At the DFT-LDA level, PbSO (P21212) (remark: doubtful: the cell and its end members may not have kept one structure) shows an energy of mixing ΔE_mix (reference states: PbO2 and PbS2, both in space group Pbcn) of 75.98 meV/atom.